According to SevenNet-0 (machine-learned potential), the (100) face of Mo5Ta3 [I4/mmm] (film 6.7 angstroms in thickness) has a surface energy γ of 2.63 J m-2.
At the PBEsol+SOC level, the (101) face of U2N2Te [I4/mmm] (film 11.0 angstroms in thickness) shows a surface energy γ of 1.31 J m-2.